Calculated properties

1. surface obtained by adding 13.5 F atoms per nm² to pristine Si(100) with tilted dimers in p(2×2) order, one impact of a neutral 15 eV Ar atom, incident along the normal, aimed at a point 0.1 Å from the highest atom, which is F, on a line that passes 0.10 Å from F 1.0 Å above the top and 1.01 Å from Si 0.2 Å below the top, slab at 0 K, depths below the host's highest atom, negative above it: r²SCAN molecular dynamics (remark: one trajectory, not a mean) distance from the projectile to its nearest atom (at 1.3 fs) 3.24 Å, distance from the projectile to its nearest atom (at 8.9 fs) 2.59 Å, distance from the projectile to its nearest atom (at 16.7 fs) 1.98 Å, distance from the projectile to its nearest atom (at 23.9 fs) 1.69 Å, distance from the projectile to its nearest atom (at 27.8 fs) 1.77 Å, distance from the projectile to its nearest atom (at 55.4 fs) 2.70 Å
2. fluorinated monoclinic HfO2(-111), with 18.3 F per nm², one impact of a neutral 25 eV Ne atom, incident along the normal, aimed at a point 0.1 Å from the highest Hf atom, on a line that passes 0.54 Å from F 1.8 Å above the top and 0.10 Å from Hf at the top, slab at 0 K, depths below the host's highest atom, negative above it: r²SCAN molecular dynamics (remark: one trajectory, not a mean) distance from the projectile to its nearest atom (at 0.8 fs) 2.77 Å, distance from the projectile to its nearest atom (at 5 fs) 2.14 Å, distance from the projectile to its nearest atom (at 9.3 fs) 1.55 Å, distance from the projectile to its nearest atom (at 13.5 fs) 1.30 Å, distance from the projectile to its nearest atom (at 16 fs) 1.49 Å, distance from the projectile to its nearest atom (at 24.8 fs) 2.37 Å